DFT results

Crystal; Symmetry; System; Method; Remark; Result
SnGeO4; Cmmm; (100) surface, 12.9 Å film; RPBE; -; calculated smallest direct gap 0.779 eV
Si2CGe; P-4m2; neutral Li interstitial, 32-atom cell, from the pure elements; revPBE+D3(BJ); doubtful: it includes the strain energy of another functional's geometry; defect formation energy 0.20 eV